DFT results

second transition state in the aqueous cleavage of the Ge-Cl bond of Ge(OH)3-Cl by water, 3 further explicit waters, in pure water, associative path; at this point: H transfer / B3LYP-D4/C-PCM / germanium–chlorine separation along the bond to the leaving group 2.400 Å / imaginary frequency magnitude 555 cm⁻¹
MoSi2 in I4/mmm, free-standing 0.68 nm thick (110) film, 3 atomic layers, with 5.6 O atoms/nm² adsorbed in an ordered layer on the top face, 300 K, current along [1-1-1], by projection on atomic spheres / DFT (r2SCAN) / proportion of the total ballistic conductance G$_{bal}$ in the oxygen adlayer 4.4 % / relative contribution of atomic layer 1 from the top (molybdenum and silicon) to the ballistic conductance 29.9 % / relative contribution of atomic layer 2 from the top (molybdenum and silicon) to the ballistic conductance 11.1 % / relative contribution of atomic layer 3 from the top (molybdenum and silicon) to the ballistic conductance 54.6 %
beta-silicon nitride in P6$_3$/m, O–C defect pair (O$_{\mathrm{i}}$–C$_{\mathrm{N}}$), charge 0, spin 1/2, on the N site with 3 Si at a mean 1.74 Å, about Cs symmetry, nucleus: N with 3 Si at 1.72 to 1.74 Å, 4.01 Å from the atom with the most spin, mean of 2 alike / r²SCAN on HSE06 geometries / ¹⁴N NQCC -2.17 MHz / net spin within the atom's Voronoi cell 0.020 electrons
reaction O2* → 2 O* on Ir(111) precovered with 1.2 (MeCp) per nm², surface cell area 1.61 nm² / harmonic transition-state theory on RPBE//rev-vdW-DF2 (remark: any barrier to entering the layer is left out) / log10 γ (reaction probability per gas-phase collision with the surface, no blocking by the layer, 300 °C) 0.0
the gas-phase dissociation AgS⁺ → Ag + S⁺ / ωB97M-V//ωB97X-D3(BJ) (remark: not checked against measurements) / dissociation energy at 0 K 4.46 eV
gas-phase reaction Zn(nPr)Cl → ZnHCl + propene / CCSD(T)//PBE0-D3(BJ) (remark: not checked against measurements) / reaction enthalpy change, ΔH$_{rxn}$ (298 K) 107.8 kJ mol⁻¹
(001) face of silicon (2×1 structure, rest of the surface covered with H), band of the scissor of GeH2 bonded to two Si (one mode per cell) at the reacting site before the step Cl* + H* → HCl(g) (with both atoms from the first of two neighbouring top atoms that aren't dimerised (SiH-Cl and GeH-H); each site atom also has an outer H), cell area 2.4 nm² / DFT (PBEsol) (remark: not checked against measurements) / surface-normal component of the infrared intensity per cell 12 km/mol
InMe2(OiPr) adsorbed on α-cristobalite SiO2(101) with 4.9 single silanols per nm², coverage 0.61 per nm², reacted: InC5H14O (with H from the surface, on O) / ωB97M-V//r²SCAN+rVV10 (remark: the same calculation in r2SCAN+rVV10 missed its lab check; counts from the monomer, though the vapour can be largely dimers; other products may be lower) / E$_{ads}$ for reactive adsorption from the gas phase (negative if exothermic) -1.98 eV
copper (Cu) in Fm$\bar{3}$m, manganese impurity atom on the (111) facet, Mn adatom bound to the {100}-microfaceted (A) step of unreconstructed (557), terrace width 12.4 Å, Mn spacing 7.6 Å along the step / DFT (PBEsol) / Δz above the unrelaxed step-edge atoms -0.08 Å / Δx from the unrelaxed step edge (+x towards the lower terrace) 2.15 Å / nearest Mn–Cu separation 2.47 Å
aqueous conversion of [Au(C3H3O4)(OH)(H2O)2]⁺ (square planar, singlet, ligand bound by 1 carboxyl O, protonated at carboxyl O) to [Au(C3H2O4)(H2O)2]⁺ (square planar, singlet, ligand bound by 2 carboxyl O), balanced by liquid water; ligand, in any protonation state: malonate / LC-ωPBE-D3(BJ)/SMD//B3LYP-D4 with no outer waters (remark: not checked against measurements) / ΔG°(25 °C) -3.1 kJ mol⁻¹
amorphous In-Ga oxide (In:Ga = 1:5), O atom (neighbours Ga at 1.84 Å (which has 4 O), Ga at 1.93 Å (6 O), Ga at 1.93 Å (5 O); 3.26 Å from the defect) at an O vacancy (charge 0; the missing O was bonded to 1 In and 3 Ga; nearest metals Ga at 1.3 Å, In at 2.2 Å, Ga at 2.4 Å, Ga at 3.0 Å and In at 3.5 Å) / HSE06 on r²SCAN geometries (remark: such values missed their lab check; a learned potential made the glass; the sign means little, as η is near 1) / ¹⁷O quadrupolar coupling constant C_Q -4.52 MHz / electric field gradient asymmetry parameter 0.95
am-InGaZnO$_4$, Zn atom (bonded to 5 O; to 4 O without the defect; 3.74 Å from the defect) at an O vacancy (charge +2; the missing O was bonded to 3 In and 1 Zn; nearest metals In at 2.2 Å, In at 2.4 Å, Zn at 2.5 Å, In at 2.5 Å and Zn at 3.1 Å) / LAK on r²SCAN geometries (remark: such values missed their lab check; a learned potential made the glass) / ⁶⁷Zn NMR quadrupolar coupling parameter C_Q 15.1 MHz